Computed values

crystal, case, method, remark, result
borophosphosilicate glass (BPSG) with 3 B and 2 P atoms per 14 Si atoms (Si28B6P4O75 cell), "reaction B-O + CH3OH → B-OCH3 + H-O of one molecule with one B-O bond, reacted state of one typical bond of 1.36 Å, first shell of 3 O around the attacked B and 1 B + 1 Si around the departing O, whose bond angle is 139°", r²SCAN+rVV10, the glass is a bond-switching model, Bader charge of the attacked B 2.42 e; Bader charge of the leaving O -1.49 e; Bader charge of the molecule's O -1.38 e; Bader charge of the transferred H 0.68 e
amorphous SiBCN network in which 8% of the atoms are hydrogen (simulation cell Si28B24N54C8H10), "reaction B-N + HBr → B-Br + H-N of one molecule with one B-N bond, at one 1.44 Å bond picked as typical, with the attacked B bonded to 2 N and 1 C, and the leaving N to 2 B and 1 Si at angles of 98° and 129° to the bond, with the molecule beside it, before it reacts", r²SCAN+rVV10, the glass is a bond-switching model, Bader charge of the attacked B 2.07 e; Bader charge of the leaving N -2.28 e; Bader charge of the molecule's Br -0.12 e; Bader charge of the transferred H 0.15 e